Simulation summary

Ta₇V₆ (10-11) (space group R-3m), film thickness 8.6 Å | DFT-r2SCAN | density of states within about 0.2 eV of the Fermi energy 1.177 states/eV per atom